Simulation summary

Crystal & Symmetry & Case & Theory & Lattice thermal conductivity [W/(m K)] & Isotopically pure lattice thermal conductivity [W/(m K)] & Lattice thermal conductivity in 100 nm grains [W/(m K)] & Lattice thermal diffusivity [mm²/s] & Isochoric heat capacity [MJ/(m³ K)] & Heat capacity weighted anharmonic linewidth percent of frequency \\
\hline
SrLa2Ta2N6 & I4/mmm & at 600 K & DFT-r2SCAN & 2.8 & 2.8 & 2.5 & 1.1 & 2.52 & 6.1 \\